compound & symmetry & theory & bandgap calculated with the r²SCAN0 hybrid functional [eV] \\
\hline
Nb36SnSr5O96 & C2, #5 & r2SCAN0 & 3.68 \\